{"compound": "C2H3AgClN", "space_group": "P21/m", "method": "r2SCAN+D3(BJ)", "mean distance from the Ag site to its first shell of neighbours [Å]": 2.023}
{"compound": "Ag3Au2Sc2", "space_group": "C2/m, No. 12", "method": "DFT (r2SCAN)", "mean distance from the Ag site to its first shell of neighbours [Å]": 2.909}
{"compound": "Hf2Ag4Se5S", "space_group": "Pm, No. 6", "method": "DFT (PBEsol)", "mean distance from the Ag site to its first shell of neighbours [Å]": 2.858}
{"compound": "CuAg2La2", "space_group": "C2/m, No. 12", "method": "DFT (r2SCAN)", "mean distance from the Ag site to its first shell of neighbours [Å]": 3.122}
{"compound": "AlInAg2S2TeSe", "space_group": "P1, No. 1", "method": "DFT (PBEsol)", "remark": "doubtful: the result may have an error that comes from the set-up or the analysis", "mean distance from the Ag site to its first shell of neighbours [Å]": 2.571}